* Si(100)-(2×1), with one H on each dimer atom versus methylated amorphous SiO2 (a model of SiOCH), with 2.8 Si-CH3 and 1.4 OH per nm², initial uptake of SiH2I2 with no inhibitor, at 10 Pa precursor: transition-state theory on ωB97M-V//r²SCAN+rVV10 (no better than guessing on published processes) (remark: r2SCAN+rVV10 missed its lab check on sticking probabilities; first steps on ideal surfaces, not a film's selectivity; one patch of a glass that a learned potential made; the limits are for a further step that takes 1 s or no time; the slab may have a lower form; this approach missed its lab check on selectivity; uptake on H-terminated Si is rough) lower-limit uptake-rate ratio of hydrogen-passivated silicon to SiOCH at 250 °C (log10 scale) -7.0, lower-limit uptake-rate ratio of hydrogen-passivated silicon to SiOCH at 400 °C (log10 scale) -5.0, lower-limit uptake-rate ratio of hydrogen-passivated silicon to SiOCH at 550 °C (log10 scale) -3.8, upper bound on log10 of the ratio of the uptake rate on H-terminated Si to that on SiOCH at 250 °C -5.5, upper bound on log10 of the ratio of the uptake rate on H-terminated Si to that on SiOCH at 400 °C -3.9, upper bound on log10 of the ratio of the uptake rate on H-terminated Si to that on SiOCH at 550 °C -2.8
* non-polar orthorhombic (Pbcn) HfO2 with Mg on 3.12% of the cation sites and compensating vacancies on 1.56% of the O sites, clamped to the polar phase's (001) plane at -3% biaxial strain, in its own lowest orientation, one quasi-random Hf31MgO63 cell: PBEsol (remark: not checked against measurements) energy relative to the polar orthorhombic Pca2_1 film 13.6 meV per formula unit
* OH-covered Cu$_2$O(100) (5.6 bridging OH per nm²), a model for native Cu oxide, reaction O-H* + HfCpCl3 → O-Hf(C5H5)Cl2* + HCl (HfCpCl3 = trichloro(cyclopentadienyl)hafnium), cell footprint 1.43 nm², gas pressure set to 10 Pa: transition-state theory on optB88-vdW//r²SCAN+rVV10 (remark: r2SCAN+rVV10 missed its lab check on sticking probabilities; includes a rearrangement of the surface) lg(r$_{net}$ / s⁻¹) per site, competing pathways excluded, T = 150 °C 4.1, lg(r$_{net}$ / s⁻¹) per site, competing pathways excluded, T = 250 °C 3.8, lg(r$_{net}$ / s⁻¹) per site, competing pathways excluded, T = 350 °C 3.2, lg(r$_{net}$ / s⁻¹) per site, competing pathways excluded, T = 450 °C 2.5
* alpha-Al$_2$O$_3$ [R-3c, No. 167], lithium on the aluminum site (Li$_\text{Al}$): r²SCAN with HSE06 band edges + a polaron self-interaction correction (remark: such peaks were too low in GaN) peak emission energy E$_{em}$ for electron capture at charge -1 (if radiative) 4.27 eV
* hydrogenated amorphous silicon carbonitride (SiCN:H) with 39% H (modelled as Si36N22C28H54), reaction Si-C + H2O → Si-OH + H-C of one molecule with one Si-C bond, at one 1.85 Å bond picked as typical, with the attacked Si bonded to 1 H, 1 N and 2 C, and the leaving C to 1 H and 3 Si at angles of 106°, 110° and 116° to the bond, in the product: r²SCAN+rVV10 (remark: the glass is a bond-switching model) net charge on the attacked Si by Bader partitioning 2.90 e, net Bader charge on the departing C -1.38 e, q$_{Bader}$(O of the molecule) -1.47 e, Bader effective charge of the H atom that undergoes transfer -0.08 e
* tetragonal (P42/nmc) Hf$_{0.5}$Zr$_{0.5}$O$_2$ doped with 6.25 at.% Ce (cation basis), on a (111) polar-phase template at +3% epitaxial strain, in its own energetically favored orientation, one Hf$_{15}$Zr$_{15}$Ce$_2$O$_{64}$ quasirandom configuration: r²SCAN+rVV10 (remark: the tetragonal cell is distorted, and is tetragonal only on average) cell volume normalised by the number of cation sites 34.63 Å3, average in-plane stress (positive = tensile, negative = compressive) 4.8 GPa
* a-Si$_3$N$_4$ with an areal density of 4.3 per nm² for NH$_2$ and 4.3 per nm² for NH, reaction RuO4 → RuO4* (in which the surface's Si-N bond parts) at a full inhibitor layer of benzenethiol (bound by PhSH + NH2* → C6H5S* + NH3; 3.4 per nm²), cell footprint 1.16 nm², gas pressure set to 10 Pa: transition-state theory on optB88-vdW//r²SCAN+rVV10 (remark: not checked against measurements; from a constrained structure, not a true saddle; its edge-sharing tetrahedra may be unusually reactive; one patch of a glass that a learned potential made; the slab has a lower form; with estimated vibrations) common logarithm of the forward reaction rate coefficient (per second, from the adsorbed state) at 250 °C -17.7
* TiSi2 [Cmcm], interstitial N: r²SCAN + defect scattering theory (remark: not checked against measurements; another form has nearly the same energy) direction-averaged residual resistivity per atomic percent in the dilute limit 41.6 μΩ cm per at.%, residual resistivity increase per at.% of defects along [100], dilute limit 13.5 μΩ cm per at.%, dilute-limit defect resistivity per at.% for current along b 76.9 μΩ cm per at.%, specific residual resistivity along the c axis (dilute limit) 34.4 μΩ cm per at.%
* α-cristobalite SiO$_2$(101) surface with 4.9 single silanol groups per nm², Cl atom (in Cl3HOW; bonded to W; one of 2 alike) of the adsorbed product of the step O-WCl4* + H2O → O-WCl3(OH)* + HCl (earlier: WCl5 binds at O-H and loses Cl as HCl), surface coverage 0.61 nm⁻²: HSE06 ΔSCF on r²SCAN+rVV10 geometries (remark: not checked against measurements; the product may have lower forms) Cl 2p3/2 BE shift (reference: Cl attached to H in HCl vapor) -2.51 eV
* bcc Mo Σ23 asymmetric GB (40.5°, (5 -14 3)/(-5 -13 6)) with an interstitial C atom, number 8 of 82 candidate sites, most stable first, ranked by a machine-learned force field, solute areal density 0.66 nm⁻²: r²SCAN + Landauer transport (remark: this method missed its lab check on pure metals' clean boundaries) excess specific resistance relative to the clean boundary 0.076 fΩ m², resistance-area product 1.00 fΩ m², mean probability of electron backscattering into the (5 -14 3) grain for incidence from that grain 55.4 %, mean probability of electron backscattering into the (-5 -13 6) grain for incidence from that grain 54.7 %, Landauer conductance per unit area 0.5479 ×10¹⁵ S/m²
* monoclinic HfO2 [P21/c], La on Hf's site next to a vacancy of O, charge 0, spin 1/2, on the O site with 3 Hf at a mean 2.08 Å, about C1 symmetry, nucleus: O with 3 Hf at 2.06 to 2.17 Å, 3.72 Å from the atom with the most spin: DD-PBE0 on HSE06 geometries isotropic hyperfine parameter a for ¹⁷O -9.86 MHz, anisotropic part b of the ¹⁷O hyperfine interaction (A∥ = a$_{iso}$ + 2b) -1.92 MHz, ¹⁷O C$_Q$ 1.55 MHz, Voronoi spin population of the atom 0.042 electrons
* gaseous methylsilane (SiH3Me), Si atom (bonded to 3 H and C), isolated molecule: HSE06 ΔSCF on r²SCAN+rVV10 geometries Si 2p3/2 binding energy (referenced to the vacuum level, calibrated to one measured line) 106.66 eV, ΔBE(Si 2p3/2) vs. gas-phase SiH$_4$ (reference Si bonded to 4 H) -0.44 eV